We ran r2SCAN+U on SrGe2VO6 (space group C2/c) (element: V) and found that its main component Vzz of the vanadium EFG tensor is -0.35 10²¹ V/m², its V quadrupolar asymmetry parameter ηQ is 0.95, its ⁵¹V quadrupolar coupling constant is 0.44 MHz and its highest ⁵¹V NQR frequency is 0.09 MHz.